DFT results

When the (110) surface of Ta2RuNiSn2 (No. 122) (slab thickness = 4.3 Å) is calculated with r2SCAN meta-GGA, the surface energy per unit area is 1.95 J/m^2.
We ran HSE06 hybrid DFT on a (010) surface slab of AcLaS4 (around 8 Å in thickness, indices relative to the ordered structure's axes, outermost Ac exchanged for Lu) and found that its theoretical Eg (direct) is 2.235 eV.
We ran r2SCAN meta-GGA on Ac3La (No. 221) and found that its transverse sound velocity vt of the polycrystalline aggregate is 1.111 km/s and its θD from the mean sound velocity is 105.0 K.
We ran HSE06 hybrid DFT on the (100) surface of NiBiTe (No. 31) (slab thickness = 11.9 Å) and found that its work function φ is 4.66 eV.
We ran HSEsol on a (010) film of Ag2AlF5 (about 14 Å thick (on the ordered crystal's own axes), with H for the outermost F) and found that its theoretical Eg (direct) is 2.863 eV.
We ran r2SCAN meta-GGA on the (100) surface of RuB2 (Pmmn) (8.6 Å film) and found that its density of states within about 0.2 eV of the Fermi energy is 0.272 states/eV per atom.
We ran MACE-MPA-0 (machine-learned potential) on the (010) surface of ZrTaC2 (No. 59) (slab thickness = 9.1 Å) and found that its surface energy per unit area is 1.96 J/m^2.
When an Ir substitutional on Pt (Ir(Pt)) in Ca3Pt2In3 (No. 157) (1 of 6 replaced) is calculated with r2SCAN meta-GGA, the density of states within about 0.4 eV of the Fermi energy is 0.516 states/eV per atom.
We ran DFT (PBEsol) on Cr substituting for Sc in wolframite-type ScTaO4 (P2/c) (1 in 4) and found that its net μ_spin per cell is 3 Bohr magnetons and its maximum spin magnetic moment on a single atom is 2.487 Bohr magnetons.
When a neutral Zn vacancy (V(Zn)) in LiZnCl3 (No. 12) (30 atoms/cell) is calculated with rVV10, the net μ_spin per cell is 2 Bohr magnetons and the maximum spin magnetic moment on a single atom is 0.834 Bohr magnetons.
We ran PET-OMat-S (machine-learned potential) on the (001) surface of W6Ag (No. 12) (slab thickness = 10.5 Å) and found that its surface energy per unit area is 3.91 J/m^2.
We ran HISS on a neutral Cu vacancy in Ag2CuSiS4 (I-4) (32-atom cell) (remark: doubtful: the average over energy may be far from the value at the Fermi level itself, and can even change the other way) and found that its density of states within about 0.4 eV of the Fermi energy is 0.523 states/eV per atom.
When Cd2SPo (I-42d) is calculated with WC, the theoretical band gap is 0.00 eV.
We ran DFT (PBEsol) on NaCd2InS4 (No. 121) and found that its volume per atom is 25.6 A^3/atom.
When a neutral Sr vacancy (V(Sr)) (site 1 of 2) in BaSr3S4 (No. 123) (vs. pure elements, 32 atoms/cell) is calculated with MACE-MPA-0+D3(BJ) (machine-learned potential), the defect formation enthalpy ΔHf is 5.91 eV.
When the (110) surface of NbCuAl (No. 107) (slab thickness = 4.1 Å) is calculated with DFT (PBEsol), the density of states within about 0.2 eV of the Fermi energy is 0.908 states/eV per atom.
We ran vdW-DF-C09 on the (010) surface of Na2CrF4 (No. 14) (slab thickness = 18.7 Å) and found that its IP is 2.70 eV.
When the (110) surface of TiMnFeAl (No. 216) (slab thickness = 8.2 Å) is calculated with r2SCAN meta-GGA (remark: doubtful), the density of states within about 0.2 eV of the Fermi energy is 0.716 states/eV per atom, the spin polarization ratio near the Fermi energy is -7.30 % and the maximum spin magnetic moment on a single atom is 3.390 Bohr magnetons.
When a neutral O vacancy (next to 1 Nb and 2 Zr) in ZrNbNO3 (P21) (24-atom cell) is calculated with r2SCAN0, the theoretical largest energy gap near the Fermi level is 2.542 eV and the theoretical E_LUMO − E_HOMO is 1.824 eV.
We ran HSE06 hybrid DFT on MgZrTiO5 (No. 36) and found that its formation enthalpy is -3.25 eV/atom.
We ran r2SCAN+rVV10 on a Ni substitutional on Fe (Ni(Fe)) in FeRh3Al2 (No. 123) (1 of 4 replaced) and found that its density of states within about 0.4 eV of the Fermi energy is 0.357 states/eV per atom, its spin polarization ratio near the Fermi energy is -44.21 %, its net μ_spin per cell is 14.85 Bohr magnetons and its maximum spin magnetic moment on a single atom is 3.488 Bohr magnetons.
When the (100) surface of CdHg2SSe2 (Cmc21) (12.8 Å film) is calculated with vdW-DF2, the theoretical Eg (direct) is 0.606 eV.
When neutral H at an interstitial site (H(i)) in CsClF6 (No. 148) (24 atoms/cell) is calculated with HSE06 hybrid DFT, the largest displacement magnitude among host-lattice atoms is 1.335 Å.
We ran r2SCAN+SOC on Sc9Bi3CN2 (No. 164) and found that its density of states within about 0.4 eV of the Fermi energy is 0.777 states/eV per atom and its Sc3BiN–Sc3BiC mixing energy (Pm-3m endmembers as reference) is -1.175 meV/atom.
We ran r2SCAN meta-GGA on Au4CuGa2 (No. 55) and found that its density of states within about 0.4 eV of the Fermi energy is 0.287 states/eV per atom.
We ran r2SCAN meta-GGA on a Ru substitutional on Mg (Ru(Mg)) in magnesiocoulsonite (MgV2O4) (1 of 4 replaced) (remark: not the ground state) and found that its spin polarization ratio near the Fermi energy is 86.85 %, its net μ_spin per cell is 18 Bohr magnetons and its maximum spin magnetic moment on a single atom is 1.664 Bohr magnetons.
When the (110) surface of Ir2Sn3 (No. 15) (slab thickness = 10.3 Å) is calculated with PET-MAD-S 1.6 (machine-learned potential), the surface energy per unit area is 1.35 J/m^2.
We ran HISS on the (100) surface of Pd2Au8Ag (C2/m) (14.0 Å film) and found that its theoretical band gap is 0.00 eV.
We ran r2SCAN meta-GGA on Al6P2As3Sb (Pmm2) (remark: doubtful) and found that its conduction-band effective mass is 0.32 mₑ.
When a (110) surface slab of Zr3Fe2Cu (roughly 9 Å in thickness, outermost Cu sites occupied by Au) is calculated with WC, the density of states within about 0.2 eV of the Fermi energy is 0.842 states/eV per atom.
When a neutral Cu interstitial (Cu(i)) in RaCuB2O5 (No. 5) (27 atoms/cell) is calculated with rev-vdW-DF2+U (remark: doubtful), the net μ_spin per cell is 2 Bohr magnetons.
We ran SevenNet-0 (machine-learned potential) on the (110) surface of Y2ZnAl (No. 225) (slab thickness = 5.0 Å) and found that its surface energy per unit area is 0.83 J/m^2.